DFT results

With r²SCAN+rVV10, we obtain for LiCaBr₃ [P2₁/m] an average Bader volume of Li of 3.9 Å3, an average Bader volume of Ca of 13.7 Å3 and an average Bader volume of Br of 42.0 Å3.
With r²SCAN+rVV10, we obtain for KPuSnTe₃ [P2₁/m] an average Bader volume of K of 23.0 Å3, an average Bader volume of Pu of 23.2 Å3, an average Bader volume of Sn of 27.7 Å3 and an average Bader volume of Te of 48.4 Å3.
Calculations on Tl2AgPbBr5 [Cmc21] with r²SCAN+rVV10 yield an average Bader volume of Tl of 31.0 Å3, an average Bader volume of Ag of 22.7 Å3, an average Bader volume of Pb of 25.2 Å3 and an average Bader volume of Br of 35.0 Å3.
Calculations on NaSbO₂F₂ [P2₁/c] with r²SCAN yield an average Bader volume of Na of 8.1 Å3, an average Bader volume of Sb of 8.7 Å3, an average Bader volume of O of 14.5 Å3 and an average Bader volume of F of 15.0 Å3.
With r²SCAN+U, we obtain for Sr₂Pb₂CuFeO₆ [Pmc2₁] an average Bader volume of Sr of 16.3 Å3, an average Bader volume of Pb of 24.0 Å3, an average Bader volume of Cu of 16.3 Å3, an average Bader volume of Fe of 7.4 Å3 and an average Bader volume of O of 13.9 Å3.
Calculations on HgIn2TeS3 [P1] with r²SCAN+rVV10 yield an average Bader volume of Hg of 26.2 Å3, an average Bader volume of In of 20.3 Å3, an average Bader volume of Te of 38.1 Å3 and an average Bader volume of S of 30.4 Å3.
With r²SCAN+U+rVV10, we obtain for RbSn₂VBr₈ [P1̄] an average Bader volume of Rb of 29.2 Å3, an average Bader volume of Sn of 24.7 Å3, an average Bader volume of V of 10.3 Å3 and an average Bader volume of Br of 37.2 Å3.
Calculations on strontium hydroxide (Sr(OH)₂) [Pnma] with r²SCAN yield an average Bader volume of Sr of 17.1 Å3, an average Bader volume of O of 17.9 Å3 and an average Bader volume of H of 2.6 Å3.
Calculations on ErCuSi [P6₃/mmc] with r²SCAN yield an average Bader volume of Er of 15.5 Å3, an average Bader volume of Cu of 16.4 Å3 and an average Bader volume of Si of 21.9 Å3.
Calculations on ZnMnAsO₆ [P3̄1c] with r²SCAN+U yield an average Bader volume of Zn of 8.8 Å3, an average Bader volume of Mn of 6.5 Å3, an average Bader volume of As of 5.7 Å3 and an average Bader volume of O of 11.3 Å3.
With r²SCAN, we obtain for Nd₃Cu₄Ge₄ [Immm] an average Bader volume of Nd of 19.4 Å3, an average Bader volume of Cu of 15.0 Å3 and an average Bader volume of Ge of 22.0 Å3.
With r²SCAN, we obtain for MgPdAgAl [F4̄3m] an average Bader volume of Mg of 5.4 Å3, an average Bader volume of Pd of 24.7 Å3, an average Bader volume of Ag of 22.4 Å3 and an average Bader volume of Al of 10.5 Å3.